When Rh on Ti's site in tetragonal BaTiO3 (space group P4mm) is calculated with r2SCAN with HSE06 band edges (remark: the perfect host is probably unstable at 0 K; a charge may not be stable), the zero-phonon line for electron capture in charge state 0 is 1.97 eV, the reorganisation energy λ for electron capture by a centre of charge 0 is 0.73 eV, the avg. phonon energy (e⁻ capture at q = 0) is 74 meV, the S (Huang–Rhys, lower bound) for e⁻ capture at q = 0 is 9.8, the classical electron capture barrier ΔEb (initial charge 0) is 0.52 eV and the full width at half maximum of the emission band at 300 K for electron capture at charge 0 is 0.58 eV.
We ran PW6B95-D3(BJ)//ωB97X-D3(BJ) on the gas-phase protolysis Mo(CH2CHCH2)Cp(CO)2 + N2H4 → Mo(NH2NH)Cp(CO)2 + CH3CHCH2 (remark: the same calculation in ωB97M-V missed its lab check on activation energies) and found that its enthalpy barrier at 298 K with respect to the free reactants on the singlet potential energy surface is 109.8 kJ/mol.